First-principles data

Task: estimate the r²SCAN result for W2VSi2C5 in P3m1, #156 (remark: without LO-TO splitting).
Answer: ω_max(Γ) 797 cm^-1

Q: What does MACE-MPA-0 (machine-learned potential) give for V2TiSiC4 in P3m1, #156 (remark: without LO-TO splitting)?
A: The ω_max(Γ) is 573 cm^-1.